DFT results

Compound; Symmetry; Case; Functional; Remark; Result
Hf3ZrBi2As2; P3m1; (11-20) surface, 3.9 Å film; DFT (r2SCAN); -; DOS within ~0.2 eV of E_F 0.567 states/eV per atom
NbRhAs2; Pnma; (100) surface, 8.5 Å film; DFT (PBEsol); -; DOS within ~0.2 eV of E_F 0.694 states/eV per atom
(010) monoclinic BaRh2Si2 surface; No. 14; 10.0 Å thick film; DFT (r2SCAN); -; DOS within ~0.2 eV of E_F 0.455 states/eV per atom
FePd5; -; (010) surface slab, ≈11 Å thick, Pd → Pt substitution at the outermost Pd sites; HSE03; doubtful; DOS within ~0.2 eV of E_F 0.473 states/eV per atom
tetragonal ZrNi2Si2; No. 129; -; OFR2; -; DOS within ~0.2 eV of E_F 0.429 states/eV per atom
(001) cubic WPt12 surface; No. 204; 7.4 Å thick film; r2SCAN+D3(BJ); -; DOS within ~0.2 eV of E_F 1.050 states/eV per atom
FeGa2Al6; -; (10-10) surface slab, ≈12-Å-thick layer with the outermost Al substituted by Tl, indices in the ordered crystal's lattice basis; DFT (PBEsol); -; "DOS within ~0.2 eV of E_F 0.401 states/eV per atom; spin polarization around the Fermi energy -1.26 %; largest atomic spin magnetic moment 0.450 μB"
Y3Ge2; P4/mbm; (101) surface, 3.7 Å film; DFT (r2SCAN); -; DOS within ~0.2 eV of E_F 0.949 states/eV per atom
(101) tetragonal Mg4IrCu surface; No. 123; 9.1 Å thick film; r2SCAN+SOC; -; DOS within ~0.2 eV of E_F 0.388 states/eV per atom
Pd5Au4Ag2; P-1; (100) surface, 14.3 Å film; r2SCAN+SOC; -; DOS within ~0.2 eV of E_F 0.456 states/eV per atom
(10-11) rhombohedral Co4Pd surface; No. 166; 6.6 Å thick film; hybrid DFT (HSE06); doubtful: the cells may be in different spin or electronic states, so their differences needn't come from the stated change; "DOS within ~0.2 eV of E_F 0.289 states/eV per atom; spin polarization around the Fermi energy -25.72 %; largest atomic spin magnetic moment 2.215 μB"
(110) cubic ScAgZn2 surface; No. 216; 9.0 Å thick film; HSE03; -; DOS within ~0.2 eV of E_F 0.383 states/eV per atom
(110) tetragonal Y3ScIr4 surface; No. 123; 6.9 Å thick film; hybrid DFT (HSE06); doubtful; DOS within ~0.2 eV of E_F 0.387 states/eV per atom
(010) monoclinic PdCu4 surface; No. 12; 3.7 Å thick film; DFT (PBEsol); -; DOS within ~0.2 eV of E_F 0.352 states/eV per atom
HfAgGe2; P4/nmm; (100) surface, 7.7 Å film; DFT (r2SCAN); -; DOS within ~0.2 eV of E_F 0.507 states/eV per atom
(10-10) hexagonal Ca2Au3Zn6 surface; No. 189; 19.8 Å thick film; r2SCAN+SOC; doubtful; DOS within ~0.2 eV of E_F 0.386 states/eV per atom